Computed values

Task: estimate the r²SCAN and r²SCAN+rVV10 result for BaSrMgP2 [Cmc21] (remark: signs depend on the cell's orientation).
Answer: Pockels coefficient r$_{33}$ -2.82 pm/V, Pockels coefficient r$_{23}$ 1.95 pm/V, Pockels coefficient r$_{42}$ 1.33 pm/V, Pockels coefficient r$_{13}$ 1.14 pm/V and Pockels coefficient r$_{51}$ 0.93 pm/V

Task: estimate the r²SCAN result for Ca5NbN5 [Cm] (remark: signs depend on the cell's orientation).
Answer: Pockels coefficient r$_{23}$ -1.13 pm/V, Pockels coefficient r$_{42}$ -1.12 pm/V, Pockels coefficient r$_{21}$ 0.47 pm/V and Pockels coefficient r$_{62}$ -0.36 pm/V

Q: What does r²SCAN give for Li$_7$O$_6$Sb [R3, No. 146] (remark: signs depend on the cell's orientation)?
A: The Pockels coefficient r$_{13}$ is -0.49 pm/V, the Pockels coefficient r$_{33}$ is -0.40 pm/V, the Pockels coefficient r$_{11}$ is 0.28 pm/V, the Pockels coefficient r$_{41}$ is -0.12 pm/V, the Pockels coefficient r$_{22}$ is -0.10 pm/V and the Pockels coefficient r$_{51}$ is 0.02 pm/V.

Q: What does r²SCAN give for half-Heusler HfIrSb [F$\bar{4}$3m, No. 216] (remark: signs depend on the cell's orientation)?
A: The Pockels coefficient r$_{41}$ is 1.53 pm/V.

Q: What does r²SCAN give for GaVO4 [Pnc2] (remark: signs depend on the cell's orientation)?
A: The Pockels coefficient r$_{42}$ is 11.9 pm/V, the Pockels coefficient r$_{33}$ is 8.73 pm/V, the Pockels coefficient r$_{51}$ is 5.51 pm/V, the Pockels coefficient r$_{23}$ is 5.01 pm/V and the Pockels coefficient r$_{13}$ is 3.69 pm/V.

Task: estimate the r²SCAN result for GeSi7O16 [P3121] (remark: signs depend on the cell's orientation).
Answer: Pockels coefficient r$_{11}$ -0.38 pm/V and Pockels coefficient r$_{41}$ -0.11 pm/V

Q: What does r²SCAN give for BiGeO$_6$Sb [P312, No. 149] (remark: signs depend on the cell's orientation)?
A: The Pockels coefficient r$_{22}$ is 0.56 pm/V and the Pockels coefficient r$_{41}$ is -0.11 pm/V.

Task: estimate the r²SCAN and r²SCAN+rVV10 result for K$_3$S$_4$Sb [I$\bar{4}$3m, No. 217] (remark: signs depend on the cell's orientation).
Answer: Pockels coefficient r$_{41}$ -2.60 pm/V